- gaseous La(SMe)3⁺, doublet, cation of: tris(methanethiolato)lanthanum: ωB97X-D3(BJ) zero-point vibrational energy 3.187 eV
- GaP, tantalum incorporated on the gallium sublattice (TaGa), charge q = 0, 2S = 2: hybrid DFT (HSE06) (remark: from a small supercell, whose images affect the defect strongly) radial distance R of the 4 nearest P atoms from Ta 2.42 angstrom, Ta–P stretching force constant for the 4 nearest P neighbors 10.3 eV/Å²